DFT results

In3Ga2PAs4 (Cm), (010) surface, 8.3 Å film / DFT (LDA) / ionization energy 5.17 eV
monoclinic Y₆GeTe₃Se₂ (No. 12) / PET-MAD-S 1.6 (machine-learned potential) / volume 26.9 Å³/atom
hexagonal Sc₃Au₂CuZn₃ (No. 189), (101̄0) face, 18.2 Å thick film / SCAN+rVV10 / density of states within about 0.2 eV of the Fermi level 0.685 states/eV per atom
CsRbK4O2Cl2 (P4/m) / DFT (LDA) (remark: doubtful: it includes the strain energy of another functional's geometry) / energy of formation -1.56 eV/atom
trigonal TaNb₂VN₄ (No. 156), v(V)[0], 32-atom supercell, referenced to the pure elements / DFT-PBEsol / defect formation energy 4.31 eV
orthorhombic Ge₂Si₅C (No. 38), V(Si)[0] (site 3 of 4), 32-atom supercell, referenced to the pure elements / MACE-MPA-0 (machine-learned potential) / defect formation energy 1.20 eV
rhombohedral ordered Mg₀.₂Cd₀.₈S₀.₄Te₀.₆ (No. 160), (112̄0) face, 6.6 Å thick film / DFT-PBEsol / surface energy 0.31 J/m2
UOS (P4/nmm) / DFT-r2SCAN (remark: doubtful: it includes the strain energy of another functional's geometry) / energy of formation -2.84 eV/atom
tetragonal Sr₂PtAuAl₁₂ (No. 139) / PET-MAD-S 1.6 (machine-learned potential) / shear modulus (Hill average) 47.31 GPa / Young's modulus (Hill average) 118.0 GPa / highest zone-centre vibration of the computed cell 406.1 cm⁻¹ / energy of mixing from SrPtAl6 and SrAuAl6 in the P4/mmm structure -4.977 meV/atom / Poisson's ratio (Hill average) 0.247 / longitudinal speed of sound in a polycrystal 5.546 km/s
tetragonal Sc₄As₂PSe (No. 123) / MACE-MPA-0 (machine-learned potential) / energy of formation -1.50 eV/atom
CdHg3ZnSe5 (Imm2) / DFT-r2SCAN / lattice constant a 4.273 Å / lattice constant b 4.273 Å / lattice constant c 30.58 Å
tetragonal VCr₈ (No. 139), (1 1 0) face, 12.0 Å thick film / HSE12s / work function 4.74 eV
B8 AlAs, Si(As), substituted fraction x = 1/36 / DFT-PBEsol / density of states within about 0.4 eV of the Fermi level 0.256 states/eV per atom
MgZn3SSe3 (Cm), (010) surface, 8.0 Å film / r2SCAN+D4 / ionization energy 6.26 eV
cubic MgHfCuZn (No. 216), Zn(Mg)[0], 32-atom supercell, referenced to the pure elements / DFT-HSE06 (remark: doubtful: it includes the strain energy of another functional's geometry) / defect formation energy -0.02 eV
orthorhombic InGaNAs (No. 25), V(In)[0], 32-site supercell / DFT-r2SCAN / largest shift of a host atom 0.543 Å
CaCo3Ga2 (P6/mmm) / SOGGA / density of states within about 0.4 eV of the Fermi level 1.101 states/eV per atom / spin polarisation near the Fermi level -55.07 % / largest spin moment on one atom 0.841 μB
trigonal NiPt (No. 156), (112̄0) face, 8.0 Å thick film / DFT (LDA) / work function 5.18 eV
LiPoO2Br (P21/m), (010) surface, 8.2 Å film / HSEsol / calculated smallest direct gap 3.754 eV
Ni₅AlSe₂, Se(Ni)[0] (10-fold site) in a sheet, 32-site supercell / SCAN+rVV10 (remark: doubtful) / work function 4.82 eV
hexagonal Ti₂VS₃ (No. 182) / vdW-DF2 / density of states within about 0.4 eV of the Fermi level 0.928 states/eV per atom / energy of mixing from TiS and VS in the P63/mmc structure -4.160 meV/atom
monoclinic Hf₂NbSnS₈ (No. 10) / HSE06+D3(BJ) / density of states within about 0.4 eV of the Fermi level 0.188 states/eV per atom
CsBiSe2 (R-3m), Sn substituting for Bi, 1 in 7 / DFT-PBEsol / net spin moment of the cell 1 μB / largest spin moment on one atom 0.203 μB
monoclinic Ga₂AlAsP₂ (No. 5) / DFT-PBEsol / calculated band gap 0.00 eV
Ba2NiBiO6 (Fm-3m), Mn substituting for Ni, 1 in 4 / DFT-r2SCAN / density of states within about 0.4 eV of the Fermi level 0.147 states/eV per atom / spin polarisation near the Fermi level 0.49 % / net spin moment of the cell 2.949 μB / largest spin moment on one atom 2.749 μB
monoclinic ordered Mg₀.₄Cd₀.₆S₀.₄Se₀.₆ (No. 8) / DFT-HSE06 / calculated band gap 2.13 eV
SrCa2Au (Pnma) / DFT-HSE06 (remark: doubtful: it includes the strain energy of another functional's geometry) / energy of formation -0.42 eV/atom
rhombohedral RuCoNi₂ (No. 166), (101̄0) face, 6.6 Å thick film / optPBE-vdW / density of states within about 0.2 eV of the Fermi level 1.594 states/eV per atom / spin polarisation near the Fermi level -38.46 % / largest spin moment on one atom 1.829 μB
trigonal CuZnAs (No. 164), (0001) face, 14.4 Å thick film / DFT-r2SCAN / calculated band gap 0.00 eV
tetragonal Mn₃Ge (No. 139), Mn(Ge)[0], 32-site supercell / optPBE-vdW / density of states within about 0.4 eV of the Fermi level 0.822 states/eV per atom / spin polarisation near the Fermi level -26.53 % / net spin moment of the cell 7.993 μB / largest spin moment on one atom 2.594 μB
triclinic SrInBF₆ (No. 1), two-dimensional (2D) nanosheet, 2-layer / r2SCAN+rVV10 (remark: doubtful) / ionization energy 6.96 eV
tetragonal K₂MgGeSe₄ (No. 121), (0 0 1) face, 10.0 Å thick film / MACE-MPA-0 (machine-learned potential) / surface energy 0.65 J/m2